Simulation summary

compound & symmetry & system & functional & result \\
\hline
Sb2 Zn1 & Pna2_1, No. 33 & carriers: electrons & a thermal average over PBEsol's bands (fitted to HSE06's, with spin-orbit coupling) & HSE06 conductivity effective mass of electrons 0.393 m_e \\
As1 Ge3 Si3 & Pnma, No. 62 & - & DFT (r2SCAN) & net magnetic moment μ 0.00 Bohr magnetons per atom \\
Mg3 N2 & Pbcn, No. 60 & - & DFT (r2SCAN) & bulk elastic modulus 125 GPa \\
Al2 Pt1 Ru1 & P4/mmm, No. 123 & (101) face & DFT (r2SCAN) & electron work function 4.63 eV \\